Calculated properties

| formula | symmetry | method | theoretical minimum direct band gap [eV] |
|---|---|---|---|
| AgAuSnO2 | C2/c | DFT-HSE06 | 1.939 |